First-principles data

| crystal | system | method | remark | ligand-uptake reaction energy [eV] |
|---|---|---|---|---|
| a-Al2O3 with 7.2 F/nm² | reaction Al(CH3)* + F* + CH4(g) → Al(CH3)2* + HF(g) at a top Al atom (originally bonded to 2 O and 2 F), 1.11 nm² cell | ωB97M-V//r2SCAN+rVV10 | not checked against measurements; a state may be metastable; one patch of a glass that a learned potential made; the surface is metastable, as it has a lower form | 2.40 |
| amorphous HfO2 with 6.7 F per nm² | reaction Hf* + NH3(g) → Hf(NH3)* at a top Hf atom (originally bonded to 5 F and 1 O), 1.19 nm² cell | RPBE//r2SCAN+rVV10 | not checked against measurements; a state may be metastable; one patch of a glass that a learned potential made; the surface is metastable, as it has a lower form | -0.37 |
| (01-12) surface of α-AlF3 at its pentacoordinate site | reaction Al(CH3)* + F* + Al(CH3)3(g) → Al(CH3)2* + AlF(CH3)2(g) at a top Al atom (originally bonded to 5 F), 1.92 nm² cell | rev-vdW-DF2//r2SCAN+rVV10 | not checked against measurements; a state may be metastable | 0.92 |